With r2SCAN on HSE06 geometries, we obtain for In on Si's site next to interstitial Cr in diamond cubic Si (space group Fd-3m) (charge 0, spin 5/2, about C3v symmetry, nucleus: Si with 4 Si at 2.35 to 2.36 Å, 4.52 Å from the atom with the most spin, mean of 3 alike) (remark: the isotropic part lacks core polarization) a Si-29 contact hyperfine constant of -3.88 MHz and a b(²⁹Si) (A∥ = a + 2b) of -0.17 MHz.